DFT results

Crystal & Case & Functional & Remark & Bader charge on the attacked Al atom [e] & AIM charge on the departing oxygen atom [e] & Bader effective charge of the O atom originating from the molecule [e] & Bader charge on the transferred H atom [e] \\
\hline
Al$_2$O$_3$ (amorphous) & reaction Al-O + CH3OH → Al-OCH3 + H-O of one molecule with one Al-O bond, at one 1.81 Å bond picked as typical, with the attacked Al bonded to 4 O, and the leaving O to 4 Al at angles of 105°, 106° and 109° to the bond, with the molecule beside it, before it reacts & r2SCAN+rVV10 & a learned potential made the glass; other bonds change too & 2.48 & -1.70 & -1.28 & 0.65 \\